{"formula": "U3Ni3Sn4", "sg": "I-43d", "xc": "r2SCAN", "ε′(633 nm)": 2.2, "ε″(633 nm)": 18}
{"formula": "Pd3Pt3Cu2", "sg": "Pmmm", "xc": "r2SCAN", "ε′(633 nm)": -18, "ε″(633 nm)": 20}